DFT results

Within r2SCAN + SOC, triclinic BBaF6In (P1) is found to have a valence-band spin splitting of 0.00 meV, a conduction-band spin splitting of 0.00 meV and a SOC-induced spin-splitting parameter α (conduction band) of 0.07 eV Å.
K2ReN3 (Cmcm) was studied in r2SCAN + SOC, where its valence-band spin splitting equals 0.00 meV, its valence-band spin-splitting coefficient α equals 0.00 eV Å, its conduction-band spin splitting equals 0.00 meV and its SOC-induced spin-splitting parameter α (conduction band) equals 0.00 eV Å.